An antimony substitutional on tin (SbSn) in Zn2SnSe4 [I-42m] (on 1 of 5 sublattice sites) was studied in r2SCAN meta-GGA, where its a equals 5.676 Å, its lattice parameter c equals 11.26 Å, its avg. dopant–NN distance (4 neighbors) equals 2.653 Å and its relative change in mean atomic volume equals 0.328 %.